DFT results

[r2SCAN] SrGeTeO6 [P312]: √⟨u²⟩ per Cartesian component for Sr at 298 K = 0.085 Å, √⟨u²⟩ per Cartesian component for Ge at 298 K = 0.067 Å, √⟨u²⟩ per Cartesian component for Te at 298 K = 0.063 Å, √⟨u²⟩ per Cartesian component for O at 298 K = 0.084 Å
[r2SCAN] SrY2O4 (strontium yttrium oxide) [Fd-3m]: √⟨u²⟩ per Cartesian component for Sr at 298 K = 0.081 Å, √⟨u²⟩ per Cartesian component for Y at 298 K = 0.071 Å, √⟨u²⟩ per Cartesian component for O at 298 K = 0.083 Å
[r2SCAN] Ca3GaAs3 [Pnma]: √⟨u²⟩ per Cartesian component for Ca at 298 K = 0.104 Å, √⟨u²⟩ per Cartesian component for Ga at 298 K = 0.094 Å, √⟨u²⟩ per Cartesian component for As at 298 K = 0.093 Å
[r2SCAN+rVV10] Ba2SrSb2 [P-3m1]: √⟨u²⟩ per Cartesian component for Ba at 298 K = 0.131 Å, √⟨u²⟩ per Cartesian component for Sr at 298 K = 0.151 Å, √⟨u²⟩ per Cartesian component for Sb at 298 K = 0.122 Å
[r2SCAN] B2 ScAg [Pm-3m]: √⟨u²⟩ per Cartesian component for Sc at 298 K = 0.098 Å, √⟨u²⟩ per Cartesian component for Ag at 298 K = 0.127 Å
[r2SCAN] Pt5ZnAs [P4/mmm]: √⟨u²⟩ per Cartesian component for Pt at 298 K = 0.083 Å, √⟨u²⟩ per Cartesian component for Zn at 298 K = 0.094 Å, √⟨u²⟩ per Cartesian component for As at 298 K = 0.080 Å
[r2SCAN] Ba5Nb3O3F20 [P63/m]: √⟨u²⟩ per Cartesian component for Ba at 298 K = 0.105 Å, √⟨u²⟩ per Cartesian component for Nb at 298 K = 0.088 Å, √⟨u²⟩ per Cartesian component for O at 298 K = 0.123 Å, √⟨u²⟩ per Cartesian component for F at 298 K = 0.131 Å
[r2SCAN] L12 ScIr3 [Pm-3m]: √⟨u²⟩ per Cartesian component for Sc at 298 K = 0.069 Å, √⟨u²⟩ per Cartesian component for Ir at 298 K = 0.061 Å
[r2SCAN] NdZn5 [P6/mmm]: √⟨u²⟩ per Cartesian component for Nd at 298 K = 0.091 Å, √⟨u²⟩ per Cartesian component for Zn at 298 K = 0.099 Å
[r2SCAN+rVV10] HfTeSe [C2/m]: √⟨u²⟩ per Cartesian component for Hf at 298 K = 0.099 Å, √⟨u²⟩ per Cartesian component for Te at 298 K = 0.095 Å, √⟨u²⟩ per Cartesian component for Se at 298 K = 0.094 Å
[r2SCAN+U] CaMn7O12 [Im-3]: √⟨u²⟩ per Cartesian component for Ca at 298 K = 0.094 Å, √⟨u²⟩ per Cartesian component for Mn at 298 K = 0.070 Å, √⟨u²⟩ per Cartesian component for O at 298 K = 0.083 Å
[r2SCAN] CdZnO2 [P-4m2]: √⟨u²⟩ per Cartesian component for Cd at 298 K = 0.112 Å, √⟨u²⟩ per Cartesian component for Zn at 298 K = 0.104 Å, √⟨u²⟩ per Cartesian component for O at 298 K = 0.105 Å
[r2SCAN+rVV10] Ba2TeSe [R-3m]: √⟨u²⟩ per Cartesian component for Ba at 298 K = 0.109 Å, √⟨u²⟩ per Cartesian component for Te at 298 K = 0.110 Å, √⟨u²⟩ per Cartesian component for Se at 298 K = 0.112 Å
[r2SCAN] Rb3PtH5 [P4/mbm]: √⟨u²⟩ per Cartesian component for Rb at 298 K = 0.195 Å, √⟨u²⟩ per Cartesian component for Pt at 298 K = 0.144 Å, √⟨u²⟩ per Cartesian component for H at 298 K = 0.244 Å
[r2SCAN] CsIO3 (cesium iodate) [R3m]: √⟨u²⟩ per Cartesian component for Cs at 298 K = 0.138 Å, √⟨u²⟩ per Cartesian component for I at 298 K = 0.109 Å, √⟨u²⟩ per Cartesian component for O at 298 K = 0.154 Å
[r2SCAN] Ta3W [Immm]: √⟨u²⟩ per Cartesian component for Ta at 298 K = 0.058 Å, √⟨u²⟩ per Cartesian component for W at 298 K = 0.055 Å
[r2SCAN+U] Mg3Ni3MnO8 [R-3m]: √⟨u²⟩ per Cartesian component for Mg at 298 K = 0.067 Å, √⟨u²⟩ per Cartesian component for Ni at 298 K = 0.061 Å, √⟨u²⟩ per Cartesian component for Mn at 298 K = 0.051 Å, √⟨u²⟩ per Cartesian component for O at 298 K = 0.065 Å
[r2SCAN] MgCdPu2O8 [Cmmm]: √⟨u²⟩ per Cartesian component for Mg at 298 K = 0.083 Å, √⟨u²⟩ per Cartesian component for Cd at 298 K = 0.082 Å, √⟨u²⟩ per Cartesian component for Pu at 298 K = 0.063 Å, √⟨u²⟩ per Cartesian component for O at 298 K = 0.093 Å
[r2SCAN] Sr4PbO5 [I4]: √⟨u²⟩ per Cartesian component for Sr at 298 K = 0.085 Å, √⟨u²⟩ per Cartesian component for Pb at 298 K = 0.111 Å, √⟨u²⟩ per Cartesian component for O at 298 K = 0.099 Å
[r2SCAN] MgB9N [R-3m]: √⟨u²⟩ per Cartesian component for Mg at 298 K = 0.104 Å, √⟨u²⟩ per Cartesian component for B at 298 K = 0.057 Å, √⟨u²⟩ per Cartesian component for N at 298 K = 0.054 Å
[r2SCAN] Ca3Gd4O9 [R3]: √⟨u²⟩ per Cartesian component for Ca at 298 K = 0.099 Å, √⟨u²⟩ per Cartesian component for Gd at 298 K = 0.075 Å, √⟨u²⟩ per Cartesian component for O at 298 K = 0.113 Å
[r2SCAN] Na2Pd3O4 [Immm]: √⟨u²⟩ per Cartesian component for Na at 298 K = 0.102 Å, √⟨u²⟩ per Cartesian component for Pd at 298 K = 0.069 Å, √⟨u²⟩ per Cartesian component for O at 298 K = 0.083 Å
[r2SCAN+U] Y2NiRhO6 [P21/c]: √⟨u²⟩ per Cartesian component for Y at 298 K = 0.070 Å, √⟨u²⟩ per Cartesian component for Ni at 298 K = 0.064 Å, √⟨u²⟩ per Cartesian component for Rh at 298 K = 0.055 Å, √⟨u²⟩ per Cartesian component for O at 298 K = 0.077 Å
[r2SCAN] TiMnRhSi [F-43m]: √⟨u²⟩ per Cartesian component for Ti at 298 K = 0.056 Å, √⟨u²⟩ per Cartesian component for Mn at 298 K = 0.054 Å, √⟨u²⟩ per Cartesian component for Rh at 298 K = 0.053 Å, √⟨u²⟩ per Cartesian component for Si at 298 K = 0.063 Å
[r2SCAN] Rb2CaH4 [I4/mmm]: √⟨u²⟩ per Cartesian component for Rb at 298 K = 0.158 Å, √⟨u²⟩ per Cartesian component for Ca at 298 K = 0.116 Å, √⟨u²⟩ per Cartesian component for H at 298 K = 0.212 Å
[r2SCAN+rVV10] TiS3 (titanium trisulfide) [P21/m]: √⟨u²⟩ per Cartesian component for Ti at 298 K = 0.081 Å, √⟨u²⟩ per Cartesian component for S at 298 K = 0.098 Å
[r2SCAN] NaSr3PdO6 [R-3c]: √⟨u²⟩ per Cartesian component for Na at 298 K = 0.095 Å, √⟨u²⟩ per Cartesian component for Sr at 298 K = 0.078 Å, √⟨u²⟩ per Cartesian component for Pd at 298 K = 0.059 Å, √⟨u²⟩ per Cartesian component for O at 298 K = 0.084 Å
[r2SCAN] Na2[B(OH)4]Cl [P4/nmm]: √⟨u²⟩ per Cartesian component for Na at 298 K = 0.126 Å, √⟨u²⟩ per Cartesian component for H at 298 K = 0.174 Å, √⟨u²⟩ per Cartesian component for B at 298 K = 0.100 Å, √⟨u²⟩ per Cartesian component for O at 298 K = 0.117 Å, √⟨u²⟩ per Cartesian component for Cl at 298 K = 0.117 Å
[r2SCAN+rVV10] MgCd3Te4 [I-42m]: √⟨u²⟩ per Cartesian component for Mg at 298 K = 0.145 Å, √⟨u²⟩ per Cartesian component for Cd at 298 K = 0.154 Å, √⟨u²⟩ per Cartesian component for Te at 298 K = 0.132 Å
[r2SCAN] TiSi (titanium monosilicide) [Cmcm]: √⟨u²⟩ per Cartesian component for Ti at 298 K = 0.062 Å, √⟨u²⟩ per Cartesian component for Si at 298 K = 0.064 Å
[r2SCAN] TaRh2 [Pnma]: √⟨u²⟩ per Cartesian component for Ta at 298 K = 0.063 Å, √⟨u²⟩ per Cartesian component for Rh at 298 K = 0.068 Å
[r2SCAN] KNaPrNbO5 [P4/nmm]: √⟨u²⟩ per Cartesian component for K at 298 K = 0.163 Å, √⟨u²⟩ per Cartesian component for Na at 298 K = 0.095 Å, √⟨u²⟩ per Cartesian component for Pr at 298 K = 0.075 Å, √⟨u²⟩ per Cartesian component for Nb at 298 K = 0.070 Å, √⟨u²⟩ per Cartesian component for O at 298 K = 0.098 Å